First-principles data

Within r2SCAN, rhombohedral Zr3N2 [R-3c, #167] is found to have a shear modulus of 122 GPa, a Young's modulus of 306 GPa, a Poisson ratio of 0.25, a density of 6.93 g/cm³, a hydrostatic bulk modulus of 206 GPa and a universal anisotropy index of 0.01.
triclinic C22H24N2O6S [P1, #1] was studied in r²SCAN+rVV10, where its shear modulus equals 4.8 GPa, its Young's modulus equals 12.7 GPa, its Poisson ratio equals 0.32, its density equals 1.42 g/cm³, its hydrostatic bulk modulus equals 11.5 GPa and its universal anisotropy index equals 1.8.
Within r2SCAN, orthorhombic Sc3Mn2PdGe3 [Amm2, #38] is found to have a shear modulus of 65.8 GPa, a Young's modulus of 163 GPa, a Poisson ratio of 0.24, a density of 6.08 g/cm³, a hydrostatic bulk modulus of 103 GPa and a universal anisotropy index of 0.23.
orthorhombic Cs2PtSe2 [Immm, #71] was studied in r²SCAN+rVV10, where its shear modulus equals 14.2 GPa, its Young's modulus equals 37.4 GPa, its Poisson ratio equals 0.31, its density equals 6.52 g/cm³, its hydrostatic bulk modulus equals 31.5 GPa and its universal anisotropy index equals 3.9.
YTi2Ga2 [I4/mmm] was studied in r2SCAN, where its shear modulus equals 44.7 GPa, its Young's modulus equals 116 GPa, its Poisson ratio equals 0.29, its density equals 5.47 g/cm³, its hydrostatic bulk modulus equals 91.5 GPa and its universal anisotropy index equals 3.3.
Within r²SCAN+rVV10, tetragonal CaAl2Te4 [P4/nbm, #125] is found to have a shear modulus of 17.1 GPa, a Young's modulus of 43.3 GPa, a Poisson ratio of 0.27, a density of 4.59 g/cm³, a hydrostatic bulk modulus of 30.7 GPa and a universal anisotropy index of 1.5.
HfZrPd2 [Amm2] was studied in r2SCAN, where its shear modulus equals 37.4 GPa, its Young's modulus equals 104 GPa, its Poisson ratio equals 0.39, its density equals 10.7 g/cm³, its hydrostatic bulk modulus equals 150 GPa and its universal anisotropy index equals 5.1.
Experiment gives Na2S (Fm-3m) a density of 1.856 g/cm³ (293 K) and a bulk modulus of 49.4 GPa (antifluorite, isothermal, literature value used as model input). Within r2SCAN, antifluorite Na2S [Fm-3m] is found to have a shear modulus of 19.7 GPa, a Young's modulus of 48.8 GPa, a Poisson ratio of 0.24, a density of 1.88 g/cm³, a hydrostatic bulk modulus of 30.9 GPa and a universal anisotropy index of 0.00.